DFT results

formula, method, remark, segregation energy from the same defect in bulk TiN (negative if bound) [eV]
diffusion of the O interstitial or interstitialcy along the Σ3 (112)[1-10] symmetric tilt grain boundary in rock-salt TiN, DFT-PBEsol, not checked against measurements, -5.41